Calculated properties

| crystal | system | theory | remark | quadrupole coupling eQVzz/h of ²⁷Al [MHz] | net spin on the atom (in its Voronoi cell) [electrons] |
|---|---|---|---|---|---|
| corundum (alumina) | Ca–H defect pair (Ca$_\text{Al}$–H$_\text{i}$), charge -1, spin 1/2, about C1 symmetry, nucleus: Al with 6 O at 1.84 to 1.98 Å and 1 H at 1.91 Å, 1.91 Å from the atom with the most spin | DD-PBE0 on HSE06 geometries | this charge is never the stable one | -3.60 | 0.003 |
| aluminum nitride | Pd-for-Al substitution (PdAl), charge -1, spin 1, about Cs symmetry, nucleus: Al with 4 N at 1.89 to 1.91 Å, 4.94 Å from the atom with the most spin | PBEsol on HSE06 geometries | - | 1.34 | 0.006 |